DFT results

Q: What does r2SCAN+D3(BJ) give for C26H12Br4FeO2S12 [C2/c]?
A: The shortest distance from H to its first shell of neighbours is 1.079 Å and the longest distance from H to its first shell of neighbours is 1.083 Å.

Q: What does PET-OMat-S (machine-learned potential) give for MnFe [Cmmm]?
A: The volume is 11.2 Å³/atom.